Computed values

compound	symmetry	system	method	remark	relaxed ΔW_sep per He atom (bulk-to-surface E_seg, negative if embrittling) [eV]	relative change in relaxed cleavage energy compared with the pristine crystal [%]	Griffith work of fracture after relaxation (both fracture surfaces together) [J m⁻²]
Al	Fm3̄m, No. 225	brittle cleavage on a (111) plane containing an interstitial helium layer, 3.63 He atoms/nm² (1 per 4 primitive surface cells), charge-neutral supercell, cleaved between atomic layers 2.30 Å apart	DFT (r2SCAN)	not checked against measurements; the guests by themselves already part the crystal	-3.71	-114.1	-0.266